First-principles data

1. SrCaSc2As2O2 (space group Pm): hybrid DFT (HSE06) computed band gap 0.61 eV
2. LiScTe₂ (space group P3̄m1): MACE-MPA-0 (machine-learned potential) elastic constant C44 19.68 GPa, Poisson's ratio (Hill average) 0.236, longitudinal speed of sound in a polycrystal 3.721 km/s, transverse speed of sound in a polycrystal 2.188 km/s, elastic Debye temperature 243.8 K